1. amorphous InGaZnO₄ with a low mass density of 5.53 g cm⁻³, O atom (bonded to 2 Ga and 1 Zn at 1.78 to 2.01 Å), defect-free, quenched sample 5: LAK on r²SCAN geometries (remark: such values missed their lab check; a learned potential made the glass) ¹⁷O C_Q 5.23 MHz